Calculated properties

Formula  Symmetry  Theory  Formation energy predicted by a machine-learning potential [eV per atom]  ML-potential energy difference with respect to the mixture or the alternative candidate [meV/atom]  MLIP pressure at the DFT cell [GPa]
Hf₂BN  Fd3̄m  the learned potential PET-MAD (at r2SCAN's structures)  -1.284  96  1
W₂BeB₂  Immm  the learned potential PET-MAD (at r2SCAN's structures)  -0.373  19  -1.7